Calculated properties

Q: What does r2SCAN give for Zr_Ga in zinc-blende gallium monophosphide [F4̄3m, #216] (net spin moment: 1 μB for charge 0, 2 μB for charge -1) (remark: such barriers missed their lab check, and real ones can be far lower)?
A: The classical capture barrier from the configuration-coordinate curves (electron capture at charge 0) is 0.11 eV and the Marcus capture barrier (electron capture at charge 0) is 0.10 eV.

Q: What does LAK ΔSCF on r²SCAN geometries give for an O atom (neighbours In at 2.06 Å (which has 6 O), In at 2.11 Å (5 O), In at 2.13 Å (7 O)) in a-InGaO (In:Ga = 2:1) (melt-quench model no. 3, without defects) (remark: not checked against measurements; a learned potential made the glass)?
A: The core-level O 1s binding-energy shift (relative to its element's mean in the defect-free film) is -0.70 eV.

Task: estimate the transition-state theory with Eckart tunneling on PBE0-D3(BJ)//ωB97X-D3(BJ) result for the gas-phase abstraction pathway from Si(CH₃)₄ + H to Si(CH₂)(CH₃)₃ + H₂.
Answer: log10 of the rate constant in cm³ molecule⁻¹ s⁻¹ (100 °C, high-pressure limit) -13.1, log10 of the rate constant in cm³ molecule⁻¹ s⁻¹ (200 °C, high-pressure limit) -12.5, log10 of the rate constant in cm³ molecule⁻¹ s⁻¹ (300 °C, high-pressure limit) -12.0 and log10 of the rate constant in cm³ molecule⁻¹ s⁻¹ (400 °C, high-pressure limit) -11.6

Q: What does LDA give for monoclinic HfO₂:Se (P21/c, Se on 1.56% of anion sites) (fully relaxed Hf₃₂O₆₃Se supercell)?
A: The mean static permittivity (at fixed strain) is 18.3, the lowest principal static permittivity (at fixed strain) is 14.9, the middle principal static permittivity (at fixed strain) is 18.9 and the highest principal static permittivity (at fixed strain) is 21.1.

Task: estimate the transition-state theory on r²SCAN+rVV10 result for the reaction Si-O-H* + LaCp3 → Si-O-La(C5H5)2* + CpH (next cycle's ligand exchange; following O-H* + SiCl4 → O-SiCl3* + HCl and then O-SiCl3* + H2O → O-SiCl2(OH)* + HCl and then O-SiCl2(OH)* + H2O → O-SiCl(OH)2* + HCl and then O-SiCl(OH)2* + H2O → O-Si(OH)3* + HCl; the grafted Si is bonded to one O of the surface) on SiO₂(101) (α-cristobalite, 4.9 single silanols/nm²) (1.63 nm² surface cell) (remark: this method missed its lab check on barriers; the products lie above the transition state).
Answer: log10 of the rate constant of crossing the barrier in s⁻¹ (from the adsorbed state, 100 °C) 6.1, log10 of the rate constant of crossing the barrier in s⁻¹ (from the adsorbed state, 200 °C) 7.6, log10 of the rate constant of crossing the barrier in s⁻¹ (from the adsorbed state, 300 °C) 8.5 and log10 of the rate constant of crossing the barrier in s⁻¹ (from the adsorbed state, 400 °C) 9.2

Q: What does r2SCAN give for a vacancy of Al in θ-Al2O3 [C2/m] (on the Al site with 4 O neighbours at a mean 1.77 Å, net spin 2 μB at charge +1 and 3 μB at charge 0) (remark: the spin is unsure; one charge would lose its carrier to a band; this method missed its lab check)?
A: The transition level above valence band (+1/0) is -0.38 eV and the transition level below conduction band (+1/0) is 5.95 eV.

Q: What does r2SCAN give for a Zn atom (bonded to 5 O at 1.98 to 2.22 Å) in amorphous 3:2:1 indium-gallium-zinc oxide (melt-quench model no. 6, without defects) (remark: such values missed their lab check; a learned potential made the glass)?
A: The quadrupole coupling C_Q of ⁶⁷Zn is -8.3 MHz and the field-gradient asymmetry η is 0.34.

Q: What does rev-vdW-DF2 give for RhCl(CO)₂* + B* -> Rh(CO)₂* + BCl* on Rh (100)?
A: The Rh-Cl distance in the transition state (breaking bond) is 2.37 Å, the Cl-B distance in the transition state (forming bond) is 2.43 Å, the magnitude of the transition state's imaginary frequency (rigid slab) is 136 cm-1, the net Bader charge on the adsorbate in the transition state is -0.40 e and the zero-point correction to the forward barrier is -0.04 eV.

Task: estimate the LAK on r²SCAN+rVV10 geometries result for 2H-MoS₂ (P63/mmc) with a substitutional Re_Mo density of 7.7×10²⁰ cm⁻³ (4.17% of the Mo sublattice) (bulk layered material, ordered neutral dopants, lattice constants fixed at pristine r2SCAN+rVV10 values, SOC neglected) (remark: the same calculation in HSE06 missed its lab check).
Answer: optical effective mass (undoped host with as many electrons in rigid bands) 0.731 m_e and unscreened plasma energy (undoped host with as many electrons in rigid bands) 1.20 eV

Q: What does r²SCAN on HSE06 geometries give for V_Ge-Fᵢ in diamond-cubic germanium (at the measured lattice, charge -1, spin 1, about Cs symmetry, nucleus: F with 1 Ge at 1.81 Å, part of the defect, 2.73 Å from the atom with the most spin) (remark: the ground state is unsure; probably depends on the cell's size)?
A: The net spin on the atom (in its Voronoi cell) is 0.053 electrons.

Task: estimate the HSE06 on r²SCAN+rVV10 geometries result for a WSe₂ multilayer of 6 layers stacked AbA/CaC/BcB/CaC/AbA/BcB from the bottom up (stacking order: bottom → top, anions: uppercase) (remark: not checked against measurements).
Answer: calculated band gap 1.60 eV

Task: estimate the HSE06 on r²SCAN geometries result for an O atom (bonded to 4 In; 3.40 Å from the defect) at interstitial H (charge +1; as a hydroxyl; nearest metals In at 2.6 Å, In at 2.7 Å, In at 2.7 Å, In at 2.8 Å and In at 2.9 Å) in a-InZnO (In:Zn = 1:1) (remark: such values missed their lab check; a learned potential made the glass).
Answer: quadrupole coupling C_Q of ¹⁷O 3.00 MHz